{"formula": "cubic NbO₃Sr", "xc": "vdW-DF-cx", "remark": "doubtful", "mean density of states in a window of roughly ±0.2 eV centred on EF [states/eV per atom]": 0.234}
{"formula": "B₈CoMn", "sg": "P2/m, #10", "xc": "DFT (PBEsol)", "mean density of states in a window of roughly ±0.2 eV centred on EF [states/eV per atom]": 0.394, "spin polarisation of the electronic states near the Fermi level [%]": -3.42, "maximum spin magnetic moment on a single atom [Bohr magnetons]": 0.565}